Calculated properties

## BiSb3Te6 in P21/m
r2SCAN+rVV10 results
nearest-neighbour Sb–Te distance: 2.82 Å
nearest-neighbour Bi–Te distance: 3.01 Å

## Br5 C2 La4 in Immm
r2SCAN+rVV10 results
closest C–C contact distance: 1.42 Å
nearest-neighbour La–C distance: 2.31 Å
nearest-neighbour La–Br distance: 3.07 Å

## Al1 Br1 Ca2 O3 in P4/nmm
r2SCAN+rVV10 results
nearest-neighbour Al–O distance: 1.79 Å
nearest-neighbour Ca–O distance: 2.25 Å
nearest-neighbour Ca–Br distance: 2.97 Å

## S2 Sn1 Ta1 in P63/mmc
r2SCAN results
nearest-neighbour Ta–S distance: 2.47 Å
nearest-neighbour Sn–S distance: 2.83 Å

## Cl3 F1 Mn2 in C2/m
r2SCAN+U+rVV10 results
nearest-neighbour Mn–F distance: 2.12 Å
nearest-neighbour Mn–Cl distance: 2.49 Å

## Bi3 O2 S3 in I4/mmm
r2SCAN+rVV10 results
closest S–S contact distance: 2.07 Å
nearest-neighbour Bi–O distance: 2.34 Å
nearest-neighbour Bi–S distance: 2.50 Å

## Cu4 S3 Tl1 in P4/mmm
r2SCAN results
nearest-neighbour Cu–S distance: 2.29 Å
nearest-neighbour Tl–S distance: 3.37 Å

## chalcopyrite CdSnP2 in I-42d
r2SCAN+rVV10 results
nearest-neighbour Sn–P distance: 2.52 Å
nearest-neighbour Cd–P distance: 2.56 Å

## enargite-type copper selenophosphate
r2SCAN results
nearest-neighbour P–Se distance: 2.26 Å
nearest-neighbour Cu–Se distance: 2.38 Å

## Pb2 Pd3 Se2 in R-3m
r2SCAN results
nearest-neighbour Pd–Se distance: 2.46 Å
nearest-neighbour Pd–Pb distance: 2.99 Å

## C6H7N3O3 in P212121
r2SCAN+rVV10 results
nearest-neighbour C–H distance: 1.08 Å
closest N–N contact distance: 1.13 Å
nearest-neighbour C–O distance: 1.41 Å

## ordered Sn0.875Ge0.125O2 in Immm
r2SCAN results
nearest-neighbour Ge–O distance: 1.92 Å
nearest-neighbour Sn–O distance: 2.02 Å

## NaGdS2 (sodium gadolinium sulfide) in R-3m
r2SCAN results
nearest-neighbour Gd–S distance: 2.78 Å
nearest-neighbour Na–S distance: 2.93 Å

## Au1 N1 Sr2 in Cmcm
r2SCAN results
nearest-neighbour Sr–N distance: 2.57 Å
closest Au–Au contact distance: 3.03 Å

## MoNi4 in I4/m
r2SCAN results
closest Ni–Ni contact distance: 2.50 Å
nearest-neighbour Mo–Ni distance: 2.52 Å

## GaTi3N2 in P63/mmc
r2SCAN results
nearest-neighbour Ti–N distance: 2.06 Å
nearest-neighbour Ga–Ti distance: 2.77 Å